Calculations on hcp Cd in P6$_3$/mmc with DFT (PBEsol) yield a K$_0$ of 56 GPa. In the lab, Cd (P63/mmc) shows a bulk modulus of 46.74 GPa (hexagonal close-packed).
With CHGNet 0.3.0 (machine-learned potential), we obtain for Sr$_3$HfNb$_2$O$_9$ in P4/mmm an elastic constant C$_{44}$ of 34.06 GPa, a polycrystalline Poisson's ratio ν (Hill average) of 0.339, a longitudinal acoustic velocity (polycrystalline average) of 5.951 km/s, an isotropic aggregate V$_S$ of 2.934 km/s and a Debye temperature Θ$_D$ from the average sound velocity of 408.0 K.
With LDA (VWN)+SOC, we obtain for alpha-Sn in Fd$\bar{3}$m (-1.6% uniaxial strain along [001]) a DOS within ~0.2 eV of E$_F$ of 0.105 states/eV per atom.
Calculations on ScB$_5$N$_6$ in P3m1 with MACE-MPA-0 (machine-learned potential) yield an elastic constant C$_{11}$ of 577.0 GPa, an elastic constant C$_{12}$ of 151.5 GPa, an elastic constant C$_{13}$ of 143.3 GPa, an elastic constant C$_{33}$ of 608.6 GPa and an elastic constant C$_{44}$ of -192.1 GPa.
With r2SCAN+rVV10, we obtain for TaSi$_3$C$_4$ in P3m1 (remark: doubtful: it includes the strain energy of another functional's geometry) an E$_f$ of -0.2 eV per atom.
With DFT (PBEsol), we obtain for a sheet of ReSSe a DOS within ~0.2 eV of E$_F$ of 0.536 states/eV per atom and a mean 2D Young's modulus of 133.0 N/m.
With r2SCAN meta-GGA, we obtain for HfZr2TiO8 in Cm (+1.5% biaxial strain in the (010) plane) a longest Ti–X distance (X = first-shell neighbor) of 2.024 Å and a strain perpendicular to the (010) plane of -1.140 %.
Calculations on FePt$_2$Ni$_9$ in P4/mmm (+2% biaxial strain in the (110) plane) with CHGNet 0.3.0 (machine-learned potential) yield a strain-induced change in total energy of 6.527 meV per atom and an average in-plane stress (tensile positive) of 4.368 GPa.
With DFT (PBEsol), we obtain for NiCu in Fdd2 a volumetric mass density of 9.382 g cm⁻³, a mean nearest-neighbour distance of 2.452 Å, a length of lattice vector a of 8.124 Å, a b lattice parameter of 8.572 Å and a unit-cell edge length c of 4.971 Å.
Calculations on Co$_3$Pd in R$\bar{3}$m (-3% biaxial strain in the (0001) plane, other dimensions held) with PET-OMat-S (machine-learned potential) yield a strain-induced change in total energy of 32.47 meV per atom and an average in-plane stress (tensile positive) of -13.87 GPa.
Calculations on K$_8$LiAlP$_4$ in C2/m (+1% biaxial strain in the (010) plane) with DFT (PBE) yield a longest P–X distance (X = first-shell neighbor) of 2.358 Å and a strain perpendicular to the (010) plane of -0.547 %.
With DFT (PBEsol), we obtain for In$_2$YAl$_3$N$_6$ in Cm a volumetric mass density of 5.112 g cm⁻³, a mean nearest-neighbour distance of 1.960 Å, a length of lattice vector a of 12.34 Å, a b lattice parameter of 3.344 Å, a unit-cell edge length c of 7.839 Å and a conventional unit cell angle β of 103.9 degrees.
With r2SCAN+SOC, we obtain for Y$_2$InPb$_5$ in I4/mmm an elastic constant C$_{33}$ of 66.36 GPa, an elastic constant C$_{44}$ of 21.81 GPa, a polycrystalline Poisson's ratio ν (Hill average) of 0.383, a longitudinal acoustic velocity (polycrystalline average) of 2.724 km/s, an isotropic aggregate V$_S$ of 1.185 km/s and a Debye temperature Θ$_D$ from the average sound velocity of 131.4 K.
Calculations on GeSi2O6 in C2 with DFT (PBE) yield an electron effective mass m* of 0.54 m_0.
Calculations on Ag2Cu2Al in R3m (+0.8% biaxial strain in the (0001) plane) with EAM (force field) yield an atomic volume of 15 Å³/atom.
With DFT (PBE), we obtain for Hg$_3$Sb in Pmm2 (on the lattice of Ag3Sb) (remark: doubtful) a Fermi velocity averaged over the Fermi surface of 9.855 10⁵ m/s.
Calculations on KO$_3$Br in R3m (+3% shear strain between [0001] and [11-20]) with DFT (PBEsol) yield a mean nearest-neighbour distance of 1.912 Å, a minimum first-shell distance around K of 2.829 Å and a longest K–X distance (X = first-shell neighbor) of 3.080 Å.
Calculations on Li$_2$TaNbSe$_6$ in R3 with SevenNet-l3i5 (machine-learned potential) (remark: without LO-TO splitting) yield a top zone-centre optical mode of 269 cm-1.
Calculations on InAlP$_2$ in P$\bar{4}$m2 with DFT (PBEsol) yield a volumetric mass density of 3.718 g cm⁻³, a mean nearest-neighbour distance of 2.420 Å, a length of lattice vector a of 4.007 Å, a unit-cell edge length c of 5.667 Å and a mean In-site bond distance (CN = 4) of 2.528 Å.
Calculations on hcp Cu in P63/mmc (+3% biaxial strain in the (11-20) plane, other dimensions held) with MACE-MPA-0 (machine-learned potential) (remark: without LO-TO splitting) yield a top zone-centre optical mode of 198 cm-1.
Calculations on GaAlSe$_3$ in R$\bar{3}$c with PET-MAD-S 1.6 (machine-learned potential) yield an E$_f$ of -0.6 eV per atom.
Calculations on NbWS$_3$Se in P3m1 with PBE+D3(BJ) yield an atomic volume of 19 Å³/atom.
With DFT (PBEsol), we obtain for HfTiSi$_2$ in Cmmm (at 5 GPa) a calculated energy band gap of 0.0 eV.
Calculations on VC in P-6m2 (-2% biaxial strain in the (0001) plane) with DFT (PBEsol) yield a strain perpendicular to the (0001) plane of 0.967 %.